Computed values

Q: What does r²SCAN give for calcium metaborate (I422, no. 97)?
A: The heat of formation is -2.59 eV/atom.
In experiments on CaB2O4 (Pbcn), the formation enthalpy is -2030.9 kJ/mol (single crystal, 298 K).

Task: estimate the r²SCAN result for cubic ZrO2 (Fm-3m).
Answer: heat of formation -3.70 eV/atom
In experiments on ZrO2 (baddeleyite, P21/c), the formation enthalpy is -1100.6 kJ/mol, or -3.8023 eV/atom.

Task: estimate the r²SCAN+D4 result for Cd(NH3)F2 (Cm).
Answer: heat of formation -1.27 eV/atom

Task: estimate the r²SCAN result for In8 S8 Se14 W7 (P-6, no. 174).
Answer: heat of formation -0.68 eV/atom

Task: estimate the r²SCAN+rVV10 result for Bi1 Sb3 Te6 (R-3m, no. 166).
Answer: heat of formation -0.17 eV/atom

Task: estimate the r²SCAN+rVV10 result for BiSbS3 (Pnma).
Answer: heat of formation -0.38 eV/atom

Q: What does r²SCAN give for HfFeOs2Al2 intermetallic (P-3m1, no. 164)?
A: The heat of formation is -0.44 eV/atom.

Task: estimate the r²SCAN result for N2 Na1 O2 Ti3 (R-3m, no. 166).
Answer: heat of formation -2.36 eV/atom

Q: What does r²SCAN give for cesium copper phosphide (CsCu4P2) (R-3m, no. 166)?
A: The heat of formation is -0.24 eV/atom.

Task: estimate the r²SCAN result for yttrium thorium nitride (Y7ThN8) (P4/mmm, no. 123).
Answer: heat of formation -1.94 eV/atom

Task: estimate the r²SCAN result for LiP3H2 (Pc).
Answer: heat of formation -0.22 eV/atom

Task: estimate the r²SCAN+rVV10 result for Cl2 S3 Zn4 (Cmc21, no. 36).
Answer: heat of formation -1.05 eV/atom